Q: What does DFT-r2SCAN give for an In atom (bonded to 5 O; 2.95 Å from the defect) at an O vacancy holding two H (charge +2; as one H on metal and a hydroxyl; the missing O was bonded to 3 In and 1 Zn; nearest metals Zn at 1.7 Å, In at 2.0 Å, In at 2.6 Å, In at 3.0 Å and In at 3.6 Å) in indium zinc oxide (amorphous, 1 In per 3 Zn) (remark: not checked against measurements; a learned potential made the glass; without the cell's charged background, about 0.2 eV higher per unit of positive charge; with the core hole its sign may differ)?
A: The initial-state In 1s binding-energy shift (relative to its element's mean in the defect-free film) is 0.66 eV and the initial-state In 1s binding-energy shift (relative to the same atom without the defect) is 0.59 eV.

Task: estimate the DFT-r2SCAN result for an In atom (bonded to 6 O; 3.48 Å from the defect) at an O vacancy (charge +2; the missing O was bonded to 2 In and 1 Ga; nearest metals In at 2.0 Å, In at 2.1 Å, Ga at 2.4 Å, In at 2.9 Å and Ga at 3.4 Å) in amorphous In-Ga oxide (In:Ga = 2:1) (remark: not checked against measurements; a learned potential made the glass; includes a lasting rearrangement of the glass; without the cell's charged background, about 0.2 eV higher per unit of positive charge; with the core hole its sign may differ).
Answer: initial-state In 1s binding-energy shift (relative to its element's mean in the defect-free film) -0.36 eV and initial-state In 1s binding-energy shift (relative to the same atom without the defect) -0.32 eV

Q: What does DFT-r2SCAN give for an In atom (bonded to 6 O; 3.57 Å from the defect) at an O vacancy (charge 0; the missing O was bonded to 2 In and 2 Zn; nearest metals In at 1.4 Å, Zn at 1.7 Å, In at 2.6 Å, Zn at 2.7 Å and Zn at 3.0 Å) in indium zinc oxide (amorphous, 1 In per 1 Zn) (remark: not checked against measurements; a learned potential made the glass; it may ionize in a larger cell; with the core hole its sign may differ)?
A: The initial-state In 1s binding-energy shift (relative to its element's mean in the defect-free film) is 0.04 eV and the initial-state In 1s binding-energy shift (relative to the same atom without the defect) is 0.05 eV.

Task: estimate the DFT-r2SCAN result for an In atom (neighbours O at 2.17, 2.18, 2.20, 2.24 and 2.27 Å; H at 1.84 Å; nearest metal In at 3.22 Å; 1.84 Å from the defect) at interstitial H (charge -1; as H on metal; nearest metals In at 1.8 Å, In at 2.0 Å, Zn at 2.9 Å, Zn at 3.1 Å and In at 3.4 Å) in indium zinc oxide (amorphous, 2 In per 1 Zn) (remark: not checked against measurements; a learned potential made the glass; usually not the lowest form at this charge; without the cell's charged background, about 0.2 eV higher per unit of positive charge; with the core hole its sign may differ).
Answer: initial-state In 1s binding-energy shift (relative to its element's mean in the defect-free film) -0.09 eV and initial-state In 1s binding-energy shift (relative to the same atom without the defect) -0.19 eV

Task: estimate the DFT-r2SCAN result for an In atom (bonded to 5 O; 3.34 Å from the defect) at interstitial H (charge -1; as H on metal; nearest metals Zn at 1.7 Å, Ga at 1.8 Å, In at 2.6 Å, Ga at 3.0 Å and Zn at 3.0 Å) in amorphous In-Ga-Zn oxide (In:Ga:Zn = 2:1:3) (remark: not checked against measurements; a learned potential made the glass; usually not the lowest form at this charge; without the cell's charged background, about 0.2 eV higher per unit of positive charge; with the core hole its sign may differ).
Answer: initial-state In 1s binding-energy shift (relative to its element's mean in the defect-free film) 0.10 eV and initial-state In 1s binding-energy shift (relative to the same atom without the defect) -0.01 eV

Task: estimate the DFT-r2SCAN result for an In atom (bonded to 5 O; 3.64 Å from the defect) at interstitial H (charge +1; as a hydroxyl; nearest metals Zn at 2.4 Å, In at 2.5 Å, In at 2.6 Å, In at 2.7 Å and In at 3.0 Å) in amorphous oxide with a metal composition of In:Ga:Zn = 5:1:6 (remark: not checked against measurements; a learned potential made the glass; the structure isn't a minimum in HSE06; without the cell's charged background, about 0.2 eV higher per unit of positive charge; with the core hole its sign may differ).
Answer: initial-state In 1s binding-energy shift (relative to its element's mean in the defect-free film) 0.32 eV and initial-state In 1s binding-energy shift (relative to the same atom without the defect) 0.15 eV

Task: estimate the DFT-r2SCAN result for an In atom (neighbours O at 2.08, 2.26, 2.27, 2.28 and 2.31 Å; H at 1.83 Å; nearest metal Ga at 3.22 Å; 1.83 Å from the defect) at interstitial H (charge -1; as H on metal; nearest metals In at 1.8 Å, In at 2.2 Å, Ga at 2.7 Å, Zn at 2.8 Å and Ga at 2.9 Å) in amorphous oxide with a metal composition of In:Ga:Zn = 2:1:2 (remark: not checked against measurements; a learned potential made the glass; usually not the lowest form at this charge; without the cell's charged background, about 0.2 eV higher per unit of positive charge; with the core hole its sign may differ).
Answer: initial-state In 1s binding-energy shift (relative to its element's mean in the defect-free film) 0.08 eV and initial-state In 1s binding-energy shift (relative to the same atom without the defect) -0.45 eV

Task: estimate the DFT-r2SCAN result for an In atom (neighbours O at 2.06, 2.10, 2.11, 2.15 and 2.22 Å; nearest metal In at 3.14 Å; 2.58 Å from the defect) at interstitial H (charge +1; as a hydroxyl; nearest metals In at 2.6 Å, In at 2.6 Å, In at 2.6 Å, In at 2.8 Å and In at 3.4 Å) in indium zinc oxide (amorphous, 5 In per 1 Zn) (remark: not checked against measurements; a learned potential made the glass; without the cell's charged background, about 0.2 eV higher per unit of positive charge; with the core hole its sign may differ).
Answer: initial-state In 1s binding-energy shift (relative to its element's mean in the defect-free film) -0.14 eV and initial-state In 1s binding-energy shift (relative to the same atom without the defect) 0.41 eV

Task: estimate the DFT-r2SCAN result for an In atom (bonded to 5 O; 3.93 Å from the defect) at two interstitial H from a split H2 (charge 0; as one H on metal and a hydroxyl; the metals nearest to either H are In at 1.9 Å, In at 2.4 Å, Ga at 2.4 Å, In at 2.5 Å and In at 2.9 Å) in indium gallium oxide (amorphous, 3 In per 1 Ga) (remark: not checked against measurements; a learned potential made the glass; with the core hole its sign may differ).
Answer: initial-state In 1s binding-energy shift (relative to its element's mean in the defect-free film) 0.25 eV and initial-state In 1s binding-energy shift (relative to the same atom without the defect) 0.07 eV

Q: What does DFT-r2SCAN give for an In atom (with a share of the trapped electrons; neighbours O at 2.12, 2.18, 2.25 and 2.54 Å; nearest metal Zn at 3.33 Å; 2.82 Å from the defect) at interstitial H (charge -1; as a hydroxyl; nearest metals Ga at 2.3 Å, In at 2.7 Å, In at 2.8 Å, In at 3.1 Å and Ga at 3.2 Å) in amorphous oxide with a metal composition of In:Ga:Zn = 2:3:1 (remark: not checked against measurements; a learned potential made the glass; it may ionize in a larger cell; metals trap two of the electrons, and in HSE06 such forms are almost never as stable as charge +1; without the cell's charged background, about 0.2 eV higher per unit of positive charge; with the core hole its sign may differ)?
A: The initial-state In 1s binding-energy shift (relative to its element's mean in the defect-free film) is 0.11 eV and the initial-state In 1s binding-energy shift (relative to the same atom without the defect) is -0.26 eV.

Q: What does DFT-r2SCAN give for an In atom (bonded to 6 O; 4.00 Å from the defect) at an O vacancy holding one H (charge -1; as H on metal; the missing O was bonded to 3 Ga; nearest metals Ga at 1.6 Å, Ga at 1.8 Å, Ga at 2.5 Å, Ga at 3.4 Å and Ga at 3.6 Å) in indium gallium oxide (amorphous, 1 In per 5 Ga) (remark: not checked against measurements; a learned potential made the glass; metals trap two of the electrons, and in HSE06 such forms are almost never as stable as charge +1; without the cell's charged background, about 0.2 eV higher per unit of positive charge; with the core hole its sign may differ)?
A: The initial-state In 1s binding-energy shift (relative to its element's mean in the defect-free film) is -0.77 eV and the initial-state In 1s binding-energy shift (relative to the same atom without the defect) is -0.20 eV.

Task: estimate the DFT-r2SCAN result for an In atom (bonded to 4 O; 3.35 Å from the defect) at an O vacancy holding one H (charge +1; as H on metal; the missing O was bonded to 2 In and 1 Zn; nearest metals Zn at 2.0 Å, In at 2.1 Å, In at 2.5 Å, Zn at 2.8 Å and Zn at 3.2 Å) in indium zinc oxide (amorphous, 1 In per 5 Zn) (remark: not checked against measurements; a learned potential made the glass; without the cell's charged background, about 0.2 eV higher per unit of positive charge; with the core hole its sign may differ).
Answer: initial-state In 1s binding-energy shift (relative to its element's mean in the defect-free film) 0.35 eV and initial-state In 1s binding-energy shift (relative to the same atom without the defect) 0.03 eV

Q: What does DFT-r2SCAN give for an In atom (bonded to 5 O; 3.87 Å from the defect) at an O vacancy with one H 2.8 Å away (charge -1; as H on metal; the missing O was bonded to 3 In and 1 Ga; the metals nearest to the vacant site are Ga at 1.4 Å, In at 2.0 Å, In at 2.5 Å, In at 3.6 Å and Ga at 3.9 Å) in amorphous In-Ga-Zn oxide (In:Ga:Zn = 3:1:1) (remark: not checked against measurements; a learned potential made the glass; metals trap two of the electrons, and in HSE06 such forms are almost never as stable as charge +1; without the cell's charged background, about 0.2 eV higher per unit of positive charge; with the core hole its sign may differ)?
A: The initial-state In 1s binding-energy shift (relative to its element's mean in the defect-free film) is -0.12 eV and the initial-state In 1s binding-energy shift (relative to the same atom without the defect) is 0.00 eV.

Q: What does DFT-r2SCAN give for an In atom (neighbours O at 2.07, 2.13, 2.17, 2.18, 2.33 and 2.45 Å; nearest metal Ga at 3.00 Å; 3.94 Å from the defect) at interstitial H (charge +1; as a hydroxyl; nearest metals Ga at 2.3 Å, Ga at 2.6 Å, In at 2.7 Å, Zn at 3.2 Å and In at 3.2 Å) in amorphous In-Ga-Zn oxide (In:Ga:Zn = 4:1:1) (remark: not checked against measurements; a learned potential made the glass; without the cell's charged background, about 0.2 eV higher per unit of positive charge; with the core hole its sign may differ)?
A: The initial-state In 1s binding-energy shift (relative to its element's mean in the defect-free film) is 0.29 eV and the initial-state In 1s binding-energy shift (relative to the same atom without the defect) is 0.23 eV.

Task: estimate the DFT-r2SCAN result for an In atom (bonded to 5 O; 3.29 Å from the defect) at interstitial H (charge -1; as H on metal; nearest metals Zn at 1.7 Å, In at 2.0 Å, Zn at 2.8 Å, In at 3.3 Å and Zn at 3.4 Å) in amorphous In-Ga-Zn oxide (In:Ga:Zn = 1:1:4) (remark: not checked against measurements; a learned potential made the glass; usually not the lowest form at this charge; without the cell's charged background, about 0.2 eV higher per unit of positive charge; with the core hole its sign may differ).
Answer: initial-state In 1s binding-energy shift (relative to its element's mean in the defect-free film) 0.21 eV and initial-state In 1s binding-energy shift (relative to the same atom without the defect) -0.07 eV

Task: estimate the DFT-r2SCAN result for an In atom (bonded to 6 O; 3.64 Å from the defect) at an O vacancy (charge 0; the missing O was bonded to 1 In, 1 Ga and 1 Zn; nearest metals Zn at 2.1 Å, In at 2.3 Å, Ga at 2.5 Å, Ga at 2.6 Å and Zn at 3.2 Å) in amorphous In-Ga-Zn oxide (In:Ga:Zn = 3:2:1) (remark: not checked against measurements; a learned potential made the glass; with the core hole its sign may differ).
Answer: initial-state In 1s binding-energy shift (relative to its element's mean in the defect-free film) 0.20 eV and initial-state In 1s binding-energy shift (relative to the same atom without the defect) -0.03 eV